DFT results

| Crystal | Space group | Case | experimental value | Theory | Result |
|---|---|---|---|---|---|
| SiGe | Cm | - | - | PET-MAD-S 1.6 (machine-learned potential) | ΔEf 0.00 eV/atom |
| Cs1 K2 O8 Sc1 V2 | P-3m1, No. 164 | -3% uniaxial strain parallel to [11-20] | - | PBE | energy relative to the unstrained structure 5.345 meV per atom; uniaxial tensile stress (negative in compression) -3.288 GPa |
| O8 Si3 Sn1 | P3m1, No. 156 | in the unit cell of GeSi3O8 | - | BLYP | directionally averaged hole effective mass (harmonic mean) 2.198 m_e |
| Se8 Ti5 Tl1 | C2/m, No. 12 | under 1 GPa | - | r²SCAN | density of states within about 0.4 eV of the Fermi energy 0.670 states/eV per atom |
| Hf1 Mo1 N2 | P-3m1, No. 164 | - | - | PBE | V/N 11.0 A^3/atom |
| GaAlO3 | R3c | -3% uniaxial strain along [0001] | - | PBE | lowest zone-center optical phonon frequency (negative if imaginary) 186.1 1/cm |
| C1 O4 Si1 | P2, No. 3 | (010) biaxial strain, ε = -1.2% | - | PBEsol | a-axis lattice constant 4.892 Å; b lattice parameter 4.412 Å; cell parameter along the c axis 7.840 Å; theoretical density 3.065 g/cc; mean nearest-neighbour (NN) spacing 1.440 Å; shortest C–neighbor distance in the first coordination shell 1.356 Å |
| La3Pt3As4 | I-43d | - | - | MACE-MPA-0 (machine-learned potential) | V/N 23.0 A^3/atom |
| Al8 As3 P2 Sb3 | P3m1, No. 156 | +1.2% uniaxial strain parallel to [0001] | - | r²SCAN | V/N 24.8 A^3/atom |
| defect chalcopyrite CdGa2S4 | I-4, No. 82 | under uniaxial strain of +3% in the [100] direction, other dimensions fixed | - | PET-MAD-S 1.6 (machine-learned potential) | energy relative to the unstrained structure 3.867 meV per atom; uniaxial tensile stress (negative in compression) 1.816 GPa |
| wurtzite AlSb | - | - | AlSb (F-43m): band gap 1.62 eV (300 K) | GW (G0W0 from PBE) | theoretical bandgap energy 1.44 eV |
| N1 Na2 Nb1 O6 | R32, No. 155 | - | - | PBEsol | a-axis lattice constant 5.570 Å; cell parameter along the c axis 16.00 Å; theoretical density 2.883 g/cc; mean nearest-neighbour (NN) spacing 1.674 Å |